Simulation summary

## silver gold bromide (AgAuBr₄) (No. 15)
HSE results
theoretical least direct gap: 1.61 eV

## Pr₃Au₅In intermetallic (No. 193)
r²SCAN results
volume: 24.0 Å³ per atom

## Mn2Ni2N (P4/mmm)
r²SCAN results
density: 7.23 g/cm³
energy above competing phases: 95 meV/atom
cohesive energy: 4.40 eV/atom
states at Fermi level: 0.40 per eV per atom

## MnFeO4 (Imma)
r2SCAN+U results
volume: 10.8 Å³ per atom

## Cs3Lu2Cl9 (R3m)
HSE results
theoretical least direct gap: 6.31 eV

## anti-Ruddlesden-Popper Na₄OI₂
r²SCAN results
net magnetic moment: 0.00 μB per atom

## sodium lanthanum yttrium sulfide (Na₂LaYS₄) (No. 166)
r2SCAN+rVV10 results
volume: 23.7 Å³ per atom

## sodium nickel tin oxide (Na₆Ni₃Sn₇O₂₀) (No. 11)
r2SCAN+U results
remark: the magnetic order is undecided
net magnetic moment: 0.00 μB per atom

## MnNiSn intermetallic (No. 216), compare: mixture
GGA-PBEsol results
band gap in PBEsol: 0.00 eV

## Ti₂VGeB₄ (No. 156)
r²SCAN results
net magnetic moment: 0.00 μB per atom

## tantalum tungsten selenide (TaWSe₄) (No. 51)
r2SCAN+rVV10 results
theoretical band gap: 0.00 eV

## GaIrI6 (F222)
r2SCAN+D4 results
theoretical band gap: 0.99 eV

## gallium tin chloride (GaSn₂Cl₅) (No. 140)
r2SCAN+rVV10 results
volume: 25.9 Å³ per atom

## potassium nickel fluoride (K₄Ni₃F₁₂) (No. 123)
r2SCAN+U results
net magnetic moment: 0.00 μB per atom

## La9Co (P-3m1)
r²SCAN results
volume: 36.5 Å³ per atom

## PtBrCl (No. 2)
r2SCAN, on the structure from r2SCAN+rVV10 results
electronic permittivity in r2SCAN: 5.94

## LiBaVO4 (P63)
r²SCAN results
formation energy: -2.88 eV per atom

## Sr₂Au₂Bi intermetallic (No. 127)
GGA-PBE results
net magnetic moment: 0.00 μB per atom

## calcium yttrium selenide (CaY₃Se₃) (No. 221)
r²SCAN results
net magnetic moment: 0.00 μB per atom

## MgMn2As2 (P42/nmc)
r2SCAN+rVV10 results
largest atomic moment: 3.95 μB
magnetisation: 0.00 T
lead of parallel spins over the best other order: -443 meV per magnetic atom

## LiZrRhPb intermetallic (No. 216), temperature: 300, doping: 20
r2SCAN's bands with HSE06's correction to the gap (with spin-orbit coupling) results
theoretical band gap with spin-orbit coupling, negative for an overlap: 1.52 eV

## MnPd₂ intermetallic (No. 62)
r²SCAN results
theoretical band gap: 0.00 eV

## lithium lanthanum iridium oxide (LiLaIrO₅) (No. 2)
r²SCAN results
largest atomic moment: 0.96 μB
magnetisation: 0.00 T
lead of parallel spins over the best other order: -94 meV per magnetic atom

## MoBr₂Cl (No. 59)
r2SCAN+rVV10 results
volume: 27.4 Å³ per atom